Computed values

ωB97X-D3(BJ) gives the reactant complex of the gas-phase reaction HfCpCl3 + HOSiH2OSiH2OH → Hf(OSiH2OSiH2OH)Cl3 + CpH (singlet; path: direct proton transfer from the second OH; second reactant: a molecular model of a pair of neighbouring silanols; surface modeled: silica) a H-C Mayer bond order (bond that the reaction forms) of 0.00, a H-O distance (bond that the reaction forms) of 3.25 Å and a H-O Mayer bond order (bond that the reaction forms) of 0.00.